Task: estimate the ωB97X-D3(BJ) result for the transition state of the gas-phase protolysis Ru(Me-amd)2(CO)2 + HN(CH3)2 → Ru(N(CH3)2)(Me-amd)(CO)2 + HMe-amd (singlet path; HMe-amd: N,N'-dimethylacetamidine, Me-amd: N,N'-dimethylacetamidinate).
Answer: H-N distance (forming bond) 1.21 Å and H-N Mayer bond order (forming bond) 0.58

Q: What does HSE06 on r2SCAN+rVV10 geometries give for Y-doped antipolar orthorhombic Pbca ZrO2 with 12.5% Y on the cation sites and 3.12% charge-compensating O vacancies on the O sites (clamped to the polar phase's (111) plane at +2% biaxial strain, in its own lowest orientation, one quasi-random Zr28Y4O62 cell) (remark: not checked against measurements; the polar phase is strongly distorted; a more distorted form of the stress-free polar phase is lower)?
A: The energy relative to the polar Pca21 film is -21.0 meV per formula unit.